First-principles data

Formula  Space group  System  Theory  Remark  Relative lowering of the 300 K lattice thermal conductivity [%]  Additional thermal resistivity at 300 K [m K/kW]
3C-CSi  F-43m  Zn$_\text{i}$ defect, N$_{defect}$ = 1e20 cm^-3, charge state +2, free-carrier scattering omitted  PBEsol (partly with r²SCAN force constants) + T-matrix and Boltzmann transport  the same calculation in r2SCAN missed its lab check on dopants that give free carriers; the defect's scattering is probably a little low; may not be converged in the phonon mesh  61  3.2
GaInO$_4$Zn  R3m  Li$_\text{Zn}$ defect, modeled as ordered, 1 x 10^20 defects per cm^3 of charge -1, ignoring phonon scattering by free carriers, mean over all directions  HSE06 (partly with r²SCAN force constants) + T-matrix and Boltzmann transport  the same calculation in r2SCAN missed its lab check on dopants that give free carriers; the defect's scattering is probably a little low; the real, disordered material conducts heat much less well; probably a little high, from the phonon mesh  10  4.4
C  Fd-3m  B on C's site, neutral, 1 unpaired electron, 1e20 defects/cm³  HSE06 (partly with r²SCAN force constants) + T-matrix and Boltzmann transport  the same calculation in r2SCAN missed its lab check; leaves out scattering by the defect's spin or reorientation; the change in the bonds probably reaches beyond the atoms calculated; rough, as its electronic state depends on the k-points; the force constants are rough  46  0.33
wurtzite AlN  -  Na$_\text{i}$ defect, q = +1, defect density 1×10²⁰ cm⁻³, without phonon-carrier scattering, orientational average  HSE06 (partly with r²SCAN force constants) + T-matrix and Boltzmann transport  the same calculation in r2SCAN missed its lab check on dopants that give free carriers; the defect's scattering is probably a little low  38  1.8
zinc blende InP  -  Ti$_\text{In}$ defect, N$_{defect}$ = 1e20 cm^-3, charge state +1, free-carrier scattering omitted  r²SCAN + T-matrix and Boltzmann transport  this method missed its lab check on dopants that give free carriers; the defect's scattering is probably a little low  56  20
ZB AsGa  -  Fe$_\text{i}$ defect, defect density 1e20 cm-3, +1 charge state, 3 unpaired spins, electron-phonon scattering not included  PBEsol (partly with r²SCAN force constants) + T-matrix and Boltzmann transport  the same calculation in r2SCAN missed its lab check on dopants that give free carriers; the defect's scattering is probably a little low; leaves out scattering by the defect's spin or reorientation; rough, as an atom is too loosely held to be harmonic; sensitive to a small gap between the defect's levels  51  29
zinc blende AlP  -  Cl$_\text{P}$ defect, N$_{defect}$ = 1e20 cm^-3, charge state +2, free-carrier scattering omitted  r²SCAN + T-matrix and Boltzmann transport  this method missed its lab check on dopants that give free carriers; the defect's scattering is probably a little low  51  10
diamond cubic Si  Fd-3m  H$_\text{Si}$ defect, defect charge +1, off-center H resembling an interstitial next to a vacancy, scattering by free carriers excluded, 1e20 defects per cm³  PBEsol (partly with r²SCAN force constants) + T-matrix and Boltzmann transport  the same calculation in r2SCAN missed its lab check on dopants that give free carriers; from a small supercell, whose images affect the defect strongly; rough, as an atom is too loosely held to be harmonic; sensitive to a small gap between the defect's levels  77  26
MgO  Fm-3m  N$_\text{O}$ defect, N$_{defect}$ = 1e20 cm^-3, charge state -1, free-carrier scattering omitted  PBEsol (partly with r²SCAN force constants) + T-matrix and Boltzmann transport  the same calculation in r2SCAN missed its lab check on dopants that give free carriers; the defect's scattering is probably a little low  5.6  1.1
alpha-Al$_2$O$_3$  R-3c  P$_\text{i}$ defect, q = +3, defect density 1×10²⁰ cm⁻³, without phonon-carrier scattering, orientational average  HSE06 (partly with r²SCAN force constants) + T-matrix and Boltzmann transport  the same calculation in r2SCAN missed its lab check on dopants that give free carriers; the defect's scattering is probably a little low  30  12
BN  F-43m  Ti$_\text{B}$ defect, N$_{defect}$ = 1e20 cm^-3, charge state +1, free-carrier scattering omitted  HSE06 (partly with r²SCAN force constants) + T-matrix and Boltzmann transport  the same calculation in r2SCAN missed its lab check on dopants that give free carriers; the defect's scattering is probably a little low; from a small supercell, whose images affect the defect strongly  62  1.8
beta-Ga2O3  C2/m  N on O's site, threefold (two tetrahedral Ga neighbors) O site, neutral, 1 unpaired electron, 1e20 defects/cm³, averaged over directions  r²SCAN + T-matrix and Boltzmann transport  this method missed its lab check; leaves out scattering by the defect's spin or reorientation; probably a little high, from the phonon mesh  2.1  1.1